Computed values

Task: estimate the G₀W₀@r2SCAN (with r2SCAN's spin-orbit coupling added) result for Li2CdGeS4 [I-4].
Answer: calculated least direct gap by G0W0 with spin-orbit coupling 4.39 eV and calculated excess of the least direct gap over the band gap by G0W0 with spin-orbit coupling 0.00 eV